Computed values

CaIn2SiO6 (space group Cc), at 2 GPa / DFT (PBEsol) / cell volume per atom 12.7 A^3/atom